hexagonal Ge₂HfNi₃ [P6₃/mmc], (101̄0) facet, 7.0 Å film by HSE06 => work function 4.64 eV
hexagonal CuNiSr₂ [P6₃/mmc] by r²SCAN => electronic density of states near the Fermi level (within about 0.2 eV) 0.753 states/eV per atom
Ga2GeO5 [Pnnm], C substituting for Ga (5-fold site), 1 in 8 by r²SCAN (remark: doubtful) => total magnetic moment per cell 0.500 Bohr magnetons, maximum local spin moment 0.091 Bohr magnetons
tetragonal Ge₂Ni₂PdSi [P4mm] by OFR2 => average volume per atom 13.8 Å³/atom
trigonal N₃Sc₂Zr [P3̄m1], (101̄0) facet, 11.0 Å film by PBEsol => electronic density of states near the Fermi level (within about 0.2 eV) 0.273 states/eV per atom
Y2CoNiB2N2 [P-4m2], neutral Ni vacancy, 32-atom cell, from the pure elements by MACE-MPA-0 (machine-learned potential) => defect formation energy 2.10 eV
triclinic Mo₃S₆Te₂Ti [P1], neutral vacancy on the S sublattice (VS) (site 5 of 6), 24-atom cell by r²SCAN+D3(BJ) => average outward displacement of the defect's nearest neighbors -0.008 Å, maximum host-atom displacement 0.089 Å
orthorhombic I (elemental iodine) [Cmcm], substitutional Te dopant (TeI) (site 2 of 2), 1 in 32 by r²SCAN+D3(BJ) => total magnetic moment per cell 1 Bohr magnetons, maximum local spin moment 0.401 Bohr magnetons
Y5InAl2 [Fmmm] by PBEsol => electronic density of states near the Fermi level (within about 0.4 eV) 1.151 states/eV per atom
MgB2C2 [Pnnm], (001) surface, 6.9 Å film by PBEsol => electron affinity χ 3.83 eV
tetragonal Al₄RhRu₃ [I4/mmm], (100) facet, 10.5 Å film by HSE06 (remark: doubtful: it includes the strain energy of another functional's geometry) => surface energy 2.51 J m-2
trigonal AsCNTi₃ [P3̄m1], N-site S (SN), 1 in 8 by TASK => electronic density of states near the Fermi level (within about 0.4 eV) 0.373 states/eV per atom